DFT (r2SCAN) gives amorphous Zr0.6Si0.4O2 on GaN (remark: a learned potential made the glass) a dielectric layer mass density of 3.829 g/cm^3 and an insulator ε∞ of 3.316. r2SCAN with HSE06's opening gives amorphous SiO2/largely crystalline HfO2 with a mixed oxide layer of 50% Sn and 50% Sr (remark: a learned potential made the glass) a computed VBM-to-CBM gap of the slab of 3.865 eV. r2SCAN+rVV10 with HSE06 band edges gives Fm-3m VN(100) on R-3m NaTlO2(10-14) (remark: this method failed a lab check: a barrier's change between two metals on one substrate) a barrier height ΦBn of -0.50 eV and a barrier height ΦBp of 2.33 eV. DFT (r2SCAN) predicts that ScRe2 on a ZnO (10-10) substrate has an interface energy E_int of -1.50 J m-2. r2SCAN+rVV10 with HSE06 band edges gives the Ir (001)/MgTiO3 (0001) interface a barrier height ΦBn of 2.84 eV. r2SCAN with hybrid band edges gives amorphous Al0.8La0.2O1.09N0.27 on GaN (remark: a learned potential made the glass; this method failed a lab check: barrier for electrons) an electron barrier height of 2.019 eV. r2SCAN+rVV10 gives NiAl(110) on C(0001) (graphite structure) an equilibrium interfacial distance d0 of 3.71 Å. hybrid DFT (HSE06) predicts that In in place of Si at the interface of C54-TiSi2(311) on Si(111) (1.3×10¹⁴ per cm²) (remark: the contact is strongly strained; an idealized interface; the same calculation in r2SCAN failed its lab check) has an energy difference ΔE for Si-site substitution in bulk-like Si, measured from the main interface site of 1.48 eV, a dopant energy on the Si lattice site in the third Si atomic layer from the interface, relative to the primary interface site of 0.77 eV, a relative energy (Si site in the 2nd Si atomic layer vs. main interface site) of -0.04 eV, an energy difference ΔE for Si-site substitution in the first Si atomic layer, measured from the main interface site of 0.00 eV and a site energy of the impurity at a bulk Si lattice site in C54-phase TiSi2 with respect to the main interface site of 1.19 eV. r2SCAN+rVV10 gives the Cr (110)/ZnGa2O4 (001) interface (remark: this method failed a lab check: a work of adhesion's change between two substrates) a separation work of 1.87 J m-2, a metal–substrate work of adhesion Wa (not exceeding 2σ_metal) of 1.87 J m-2 and a contact angle of 114 degrees. DFT (r2SCAN) gives a-ZrO2 covered by Nb3Si (remark: a learned potential made the glass) a work function of the metal surface exposed by separating the interface of 3.772 eV and an unrelaxed work of adhesion of 2.812 J m-2. r2SCAN+rVV10 gives I4_1/amd HfSiO4 (100)/P4_2/mnm TiO2 (110) an ideal work of separation (W_sep) of 0.75 J m-2, a shortest interatomic distance across the interface of 2.09 Å and an interface dipole potential step ΔV of -0.49 eV. r2SCAN+rVV10 with HSE06 band edges predicts that the C2/c Lu2SiO5 (20-1)/Pnnm CaBr2 (010) heterojunction has a valence band offset ΔEv (positive if lower in the substrate) of -1.00 eV and a conduction band offset ΔEc (positive if lower in the substrate) of -0.37 eV. r2SCAN+rVV10 with HSE06 band edges predicts that the In (101)/baddeleyite-type HfO2 (−111) interface has a barrier height ΦBn of 1.56 eV. DFT (r2SCAN) predicts that Os on a SiGe (100) substrate has an interface energy E_int of 1.51 J m-2. DFT (r2SCAN) predicts that rhodium in gold at 550 K has a grain boundary segregation free energy of -0.044 eV, a solute segregation energy at the strongest trapping site of 0.045 eV and a volume increase per atom of solute in solid solution of -4.059 Å^3. r2SCAN+rVV10 predicts that P-3m1 SrMg2Bi2 (10-11)/I-42d SiO2 (101) has a shortest interatomic distance across the interface of 1.96 Å. r2SCAN+rVV10 predicts that K(110) on SiC(110) (zinc blende structure) (remark: this method failed its lab check) has a separation work of 1.03 J m-2, a metal–substrate work of adhesion Wa (not exceeding 2σ_metal) of 0.26 J m-2 and a contact angle of 0 degrees. r2SCAN+rVV10 predicts that I4/mmm ZrAl3 (001)/Pm-3m FeNi3 (100) has an ideal work of separation (W_sep) of 4.71 J m-2, a shortest interatomic distance across the interface of 2.33 Å and an interfacial contact potential of -0.62 eV. DFT (r2SCAN) predicts that W5Si3 on Ge(111) has an interface energy E_int of 1.38 J m-2. In experiments on Cr on Si, the Schottky barrier for electrons is 0.6 eV (300 K, n-type; average where reported values spread) and the Schottky barrier for holes is 0.5 eV (p-type). r2SCAN with HSE06 band edges predicts that Cr on a Si (110) substrate has a barrier height ΦBn of 0.46 eV and a barrier height ΦBp of 0.66 eV. r2SCAN+rVV10 predicts that P2_12_12 Pd7Se4 (010)/P4/mmm TiAl (110) has an ideal work of separation (W_sep) of 3.14 J m-2, a shortest interatomic distance across the interface of 2.48 Å and an interfacial contact potential of 0.93 eV. r2SCAN+rVV10 predicts that Pm-3m KHgF3 (110)/Imma Zn2SnO4 (100) [spinel (110)] has an ideal work of separation (W_sep) of 1.71 J m-2, a shortest interatomic distance across the interface of 1.89 Å and an interface dipole potential step ΔV of 0.50 eV. r2SCAN+rVV10 predicts that Fm-3m Co2FeAl (111)/I4/mmm TaNi2 (110) has an ideal work of separation (W_sep) of 4.24 J m-2, a shortest interatomic distance across the interface of 2.26 Å and an interfacial contact potential of -0.95 eV. r2SCAN+rVV10 with HSE06 band edges predicts that P63/mmc Ti2AlC(0001) on R-3m Ba3P2O8(0001) (remark: this method failed a lab check: a barrier's change between two metals on one substrate) has a barrier height ΦBn of 0.84 eV and a barrier height ΦBp of 6.22 eV. DFT (r2SCAN) gives MoSr on amorphous ZrO2 (remark: a learned potential made the glass; this method failed a lab check: effective work function on HfO₂) a gate electrode EWF of 3.601 eV. a dielectric-dependent hybrid+SOC gives the junction between LaSc0.75Al0.25O3 and KTaO3, (001) orientation, at the in-plane lattice constant of KTaO3 (remark: this method failed a lab check: barrier for electrons) a conduction band offset ΔEc (positive if lower in the first layer) of -2.595 eV. DFT (r2SCAN) predicts that Mo3Si on a Si (110) substrate, with interfacial Ca has an interface energy E_int of 0.98 J m-2. hybrid DFT (HSE06) gives Se-doped WSi2(110)/Si(111) interface (Se on Si site) (areal density 1.95 × 10¹⁴ cm⁻²) (remark: a lone dopant may differ; an idealized interface; the same calculation in r2SCAN failed its lab check) a Schottky barrier height for electrons, φBn of 0.38 eV and a ΦBp of 0.78 eV. r2SCAN+rVV10 with HSE06 band edges gives the Fm-3m ZrO2 (111)/P-3m1 CaCd2Sb2 (0001) heterojunction a valence band offset ΔEv (positive if lower in the substrate) of -4.49 eV and a conduction band offset ΔEc (positive if lower in the substrate) of -0.08 eV. r2SCAN+rVV10 with HSE06 band edges gives the R-3m NaInS2 (10-14)/Cmc2_1 SrBi2Ta2O9 (100) heterojunction a valence band offset ΔEv (positive if lower in the substrate) of 1.22 eV and a conduction band offset ΔEc (positive if lower in the substrate) of 0.29 eV. r2SCAN+rVV10 predicts that Fd-3m MgCu2 (100)/I4/mmm Ba4Sb2O (001) has a shortest interatomic distance across the interface of 2.74 Å and an interface dipole potential step ΔV of 1.85 eV. DFT (r2SCAN) predicts that amorphous Si0.9Nd0.1O1.95 on GaN (remark: a learned potential made the glass) has a dielectric layer mass density of 2.699 g/cm^3 and an insulator ε∞ of 2.306.